With r²SCAN, we obtain for Ba2Sr2Y2Cu6O13 (Fmm2) (at 300 K) a lattice thermal conductivity along the a axis of 2.6 W/(m·K), a lattice contribution to the b-axis thermal conductivity of 2.6 W/(m·K) and a c-axis lattice thermal conductivity of 1.1 W/(m·K).

Calculations on Ca3BiO3Cl3 (Pnma) with r²SCAN yield a Frohlich constant for electrons of 12.6 and a mean energy of the longitudinal polar phonons of 30 meV.

Calculations on NiP2S6 (C2) (300 K) with r²SCAN+rVV10 yield a median mean free path Λ of thermal energy carriers of 69 nm, a median vg of heat-carrying phonons of 3.1 km/s and a median τph (heat carriers) of 19 ps.

Calculations on NaHoSe2 (R-3m) (at 600 K) with r²SCAN+rVV10 yield a median heat-carrier speed in the most thermally conductive direction of 1.4 km/s and a κ-weighted median phonon lifetime for transport along the most conductive direction of 5.4 ps.

With r²SCAN, we obtain for MgZnTi2O6 (R3) a percentage change in lattice constant a for a volume change of 1% of 0.27 and a percent c-axis strain at 1% volumetric strain of 0.46.

With r²SCAN, we obtain for CuNb(PO4)2 (P21/m) (at 600 K) a lattice thermal conductivity along the a axis of 1.7 W/(m·K), a lattice contribution to the b-axis thermal conductivity of 2.1 W/(m·K) and a c-axis lattice thermal conductivity of 1.7 W/(m·K).

With r²SCAN, we obtain for CaCu2O4 (I4_1/a) (600 K) a lattice thermal conductivity κL of 7.8 W/(m·K), an isotopically pure lattice thermal conductivity of 7.8 W/(m·K), a lattice thermal conductivity of a polycrystal with 100 nm grains of 5.7 W/(m·K), a lattice component of thermal diffusivity of 2.2 mm²/s, a heat capacity at constant volume (Cv) of 3.50 MJ/(m³ K) and a heat-capacity-weighted anharmonic linewidth (% of frequency) of 2.2.

With HSE06 with spin–orbit coupling, we obtain for electron carriers in BaSrAs6 (Cm) a Seebeck coefficient at 900 K and a carrier concentration of 1e+18 cm⁻³ of -7 μV K⁻¹, a Seebeck coefficient at 900 K and a carrier concentration of 1e+19 cm⁻³ of -23 μV K⁻¹, a Seebeck coefficient at 900 K and a carrier concentration of 1e+20 cm⁻³ of -126 μV K⁻¹ and a Seebeck coefficient at 900 K and a carrier concentration of 1e+21 cm⁻³ of -89 μV K⁻¹.

In experiments on Nb3B4 (Immm), the linear thermal expansion coefficient is 9.9 10⁻⁶/K (300 to 1300 K). With r²SCAN, we obtain for Nb3B4 (Immm) an a-axis CTE at room temperature of 3.9 10⁻⁶/K, a b-axis CTE at room temperature of 7.0 10⁻⁶/K and a c-axis CTE at room temperature of 5.1 10⁻⁶/K.

Calculations on p-type conduction in zinc succinate (C2/c) with r²SCAN with spin–orbit coupling (remark: The holes are so heavy that they may hop rather than move in bands, which the calculation assumes) yield a maximum S²σ/τ at room temperature of 8.6 ×10¹⁰ W/(m K² s), a maximum S²σ/τ at 600 K of 12 ×10¹⁰ W/(m K² s) and a maximum S²σ/τ at 900 K of 13 ×10¹⁰ W/(m K² s).

With r²SCAN, we obtain for BaCF (C2/m) a root-mean-square displacement of fluorine atoms along a at 298 K of 0.127 Å, an rms displacement u_rms of F along [010] at T = 298 K of 0.128 Å and a u_rms of F along c at 298 K of 0.132 Å.

With r²SCAN+rVV10, we obtain for CoV2S6 (C2/m) a per-axis rms displacement of Co atoms from equilibrium at 298 K of 0.100 Å, a per-axis rms displacement of V atoms from equilibrium at 298 K of 0.080 Å and a per-axis rms displacement of S atoms from equilibrium at 298 K of 0.090 Å.